Calculated properties

* tetragonal PdAuIn2 [#123], pressurized to 10 GPa: MACE-MPA-0 (machine-learned potential) (remark: without LO-TO splitting) highest phonon wavenumber at q = 0 (without LO–TO splitting) 177 cm-1
* tetragonal Zr4RhIn [#123]: MACE-MPA-0 (machine-learned potential) (remark: without LO-TO splitting) highest phonon wavenumber at q = 0 (without LO–TO splitting) 204 cm-1
* Bi3S3O2 [I4/mmm], -3% uniaxial strain along [100]: PET-OMAD-S+D3(BJ) (machine-learned potential) (remark: without LO-TO splitting) highest phonon wavenumber at q = 0 (without LO–TO splitting) 532 cm-1
* LaAg2GaS4 [I-4]: DFT-r2SCAN (remark: without LO-TO splitting) highest phonon wavenumber at q = 0 (without LO–TO splitting) 340 cm-1